DFT results

We ran optB88-vdW on NbMoSe2S2 (Cm) (1 + 1 superlattice) and found that its mean atomic volume is 20.4 Å³/atom. When AlGaAsSb (Pm) (1 + 1 superlattice) is calculated with LDA, the mean atomic volume is 25.3 Å³/atom. When Ge2NbSiC2Sn2 (#156) (2/2 SL) is calculated with WC, the theoretical bandgap is 0.00 eV. When MnPtTeSe (Pmma) (1 + 1 superlattice) is calculated with PBEsol (remark: not the ground state), the heat of formation is -0.13 eV atom⁻¹. We ran PBEsol on NiC (Cmcm) and found that its mean atomic volume is 8.0 Å³/atom. We ran optB88-vdW on a two-dimensional structure of CaCl2 (calcium dichloride) and found that its theoretical direct gap Eg,dir is 6.037 eV. We ran PBEsol on PdPtAs4 (#2) (1/1 SL) and found that its mean interatomic distance between platinum and its 4 nearest neighbouring atoms is 2.425 Å. When In4Sb3P (P-43m) is calculated with r2SCAN, the heat of formation is -0.24 eV atom⁻¹. We ran r2SCAN on CuAu-ordered GaP0.5As0.5 (#115) (remark: doubtful) and found that its electron band mass is 0.33 m_0. When K4Cl2IBr (#13) (2/2 SL) is calculated with PBE0@PBE, the theoretical bandgap is 6.11 eV. When Si6GeCSn4 (Pm) (1 + 1 superlattice) is calculated with LAK (remark: doubtful: it includes the strain energy of another functional's geometry), the heat of formation is 0.37 eV atom⁻¹. We ran PBE on FeCoPt3PdNi2 (#25) (1/1 SL) and found that its mean atomic volume is 13.6 Å³/atom.